Computed values

With ωB97M-V/SMD//B3LYP-D4, we obtain for the wet-etch step in which aqueous NH2O⁻ breaks the Si(OH)2-Si bond on a Si(100)-like edge of the H-capped Si10 cage (3 additional explicit water molecules, 1 M etchant, associative mechanism) (remark: this method missed its lab check) an electronic energy of the reactant complex relative to the isolated reactants of -99.9 kJ/mol, an electronic energy of the Si–O bond-forming first transition state with respect to the separated reactants of -61.5 kJ/mol, a relative electronic energy of the first intermediate (adduct, separated reactants = 0) of -92.9 kJ/mol, a second-transition-state electronic energy ΔE measured from the isolated reactants (Si–Si bond scission) of -87.9 kJ/mol, a ΔEel(separated reactants → IM2, bond broken and new group on the central atom) of -110.2 kJ/mol and an electronic energy ΔE of the third TS (transfer of H) measured from the isolated reactants of -74.8 kJ/mol.